Computed values

In$_4$AlSb$_2$As$_3$ (space group C2); PBE0 (remark: doubtful: it includes the strain energy of another functional's geometry); energy of mixing from In4AlSb5 and In4AlAs5 in the I-4 structure: 14.82 meV/atom